Simulation summary

crystal; symmetry; case; functional; remark; result
TiWCN; P3m1; -1% uniaxial strain along [0001]; DFT (PBE); -; "density of states within about 0.2 eV of the Fermi energy 0.342 states/eV per atom; mean Fermi speed 2.361 10⁵ m/s; spin polarisation of the electronic states near the Fermi level -8.24 %; maximum local spin moment 0.406 Bohr magnetons"
PdNi; R-3m; started as R-3m; DFT (PBE); -; "density of states within about 0.2 eV of the Fermi energy 1.580 states/eV per atom; mean Fermi speed 2.593 10⁵ m/s; spin polarisation of the electronic states near the Fermi level -68.76 %; maximum local spin moment 0.801 Bohr magnetons"
SnSTe; P63mc, hexagonal; -; PBE+D3(BJ); doubtful: it relaxed to a cell whose proportions differ from the given one's by over 8%; density of states within about 0.2 eV of the Fermi energy 0.693 states/eV per atom
CoRh; R-3m, rhombohedral; at 1.5 GPa; DFT (PBEsol); -; "density of states within about 0.2 eV of the Fermi energy 1.492 states/eV per atom; mean Fermi speed 3.616 10⁵ m/s; spin polarisation of the electronic states near the Fermi level -19.00 %; maximum local spin moment 1.790 Bohr magnetons"
Ruddlesden-Popper RuBa2O4; -; -; LAK; -; density of states within about 0.2 eV of the Fermi energy 0.569 states/eV per atom
Co2RhNi; R-3m, rhombohedral; -; DFT (PBE); -; "density of states within about 0.2 eV of the Fermi energy 1.308 states/eV per atom; mean Fermi speed 2.942 10⁵ m/s; spin polarisation of the electronic states near the Fermi level -51.41 %; maximum local spin moment 1.810 Bohr magnetons"
InCd2N; Cmcm, orthorhombic; on the lattice of Zn2InN; DFT (PBE); -; density of states within about 0.2 eV of the Fermi energy 0.196 states/eV per atom
AlSc2P3; P-6m2, hexagonal; at 7.5 GPa; r2SCAN+rVV10; -; density of states within about 0.2 eV of the Fermi energy 0.160 states/eV per atom
Co3Pd3GeSi2; P-6, hexagonal; -; DFT (PBEsol); -; "density of states within about 0.2 eV of the Fermi energy 0.911 states/eV per atom; spin polarisation of the electronic states near the Fermi level -45.20 %; maximum local spin moment 0.535 Bohr magnetons"
HfTi3CN3; R3m, rhombohedral; +4.5% biaxial strain in the (0001) plane; DFT (PBEsol); -; "density of states within about 0.2 eV of the Fermi energy 0.371 states/eV per atom; strain energy per atom 63.06 meV/atom; mean biaxial stress (tension positive) 21.06 GPa"
ZnFe; Pm-3m, cubic; -; optB88-vdW; -; "density of states within about 0.2 eV of the Fermi energy 1.046 states/eV per atom; mean Fermi speed 3.041 10⁵ m/s; spin polarisation of the electronic states near the Fermi level -50.48 %; maximum local spin moment 2.063 Bohr magnetons"
TiHfB2; P21/m, monoclinic; -0.5% biaxial strain in the (001) plane; DFT (PBEsol); -; density of states within about 0.2 eV of the Fermi energy 0.509 states/eV per atom
Pd2Pt2GeSi; Pmmm, orthorhombic; -; DFT-LDA; -; density of states within about 0.2 eV of the Fermi energy 0.305 states/eV per atom
SnNiRuSi; Pmn21, orthorhombic; +2.4% biaxial strain in the (100) plane; DFT (PBE); -; "density of states within about 0.2 eV of the Fermi energy 0.482 states/eV per atom; mean biaxial stress (tension positive) 2.930 GPa"
Pt2Mo-type Ni2V; -; -1.5% biaxial strain in the (100) plane; r2SCAN meta-GGA; doubtful: the average over energy may be far from the value at the Fermi level itself, and can even change the other way; density of states within about 0.2 eV of the Fermi energy 0.853 states/eV per atom
SnP; I4mm; -3% biaxial strain in the (001) plane; PBEsol+D3(BJ); -; "density of states within about 0.2 eV of the Fermi energy 0.235 states/eV per atom; mean Fermi speed 13.73 10⁵ m/s"